With r2SCAN+rVV10+SOC, we obtain for triclinic Hf3Ti5C2N4 in P1 a near-Fermi-level density of states (DOS, window half-width ≈ 0.4 eV) of 0.339 states/eV per atom.
Calculations on a neutral H interstitial in rhombohedral HfZrTi3N5 in R3m (vs. pure elements, 40 atoms/cell) with PBEsol yield a ΔEf of 1.6 eV.
Calculations on a neutral Pt vacancy defect (5-fold site) in tetragonal Ba2Pt3AuGa4 in P-4m2 (vs. pure elements, 30 atoms/cell) with r2SCAN+SOC (remark: doubtful: it includes the strain energy of another functional's geometry) yield a ΔEf of 1.8 eV.
With HSE06, we obtain for Y at the Sc position in rhombohedral Sc3IrO6 in R-3 (1 in every 12 substituted) a theoretical maximum bandgap in the neighbourhood of the Fermi energy of 3.853 eV and a theoretical gap between the highest occupied and lowest unoccupied levels of 3.853 eV.
With HSE06, we obtain for the (11-20) surface of KLi2LuSb2 in P-3m1 (4.6 Å film) an ionisation energy of 4.0 eV.
Calculations on a neutral Co vacancy defect (site 5 of 5) in tetragonal IrCo14Ni in P4/mmm (vs. pure elements, 32 atoms/cell) with r2SCAN yield a ΔEf of 1.8 eV.
With PET-OMat-S (machine-learned potential), we obtain for Hg8N4I3Cl in P-3m1 a formation energy of 0.2 eV atom⁻¹.
With r2SCAN, we obtain for hexagonal RuPt in P-6m2 a near-Fermi-level density of states (DOS, window half-width ≈ 0.2 eV) of 1.327 states/eV per atom and an average band velocity magnitude at EF of 3.700 10⁵ m/s.
With r2SCAN+rVV10, we obtain for Au at the Cu position in monoclinic RaCuB2O5 in C2 (1 in every 6 substituted) a net spin magnetization integrated over the cell of 6 Bohr magnetons and a largest atomic spin magnetic moment of 0.680 Bohr magnetons.
Calculations on a neutral Se vacancy (next to 1 Hf and 2 Ti) in a sheet of HfTiVSe6 (27-atom cell) with PBEsol yield an E_vac − EF of 5.2 eV.
Calculations on a (110) slab of VFeGa (thickness ≈ 10 Å, Zn substituted for the outermost Ga) with r2SCAN (remark: doubtful) yield a total magnetic moment per atom of 0.1 Bohr magnetons per atom.
With rev-vdW-DF2, we obtain for a 2D slab of orthorhombic GeTe (germanium telluride) in P2_12_12_1 (1-layer-thick film) an ionisation energy of 4.8 eV.